Calculated properties

- silica in I4$_{1}$/amd, tetragonal: GGA-PBE (remark: doubtful) structural energy difference relative to the P21 form 239.3 meV atom⁻¹